First-principles data

r2SCAN meta-GGA run on GaO₉V₃ (space group C2/c, No. 15) finished: ratio of bulk to shear moduli (K/G) = 1.45, speed of longitudinal sound waves = 5.20 km s⁻¹, shear sound velocity = 3.12 km s⁻¹, v_m = 3.45 km s⁻¹, θ_D = 416 K, κ_L,min = 1.0 W/m·K
r²SCAN+U run on FeMg₂O₁₁V₃ (space group P-1, No. 2) finished: net magnetic moment μ = 0.00 Bohr magnetons per atom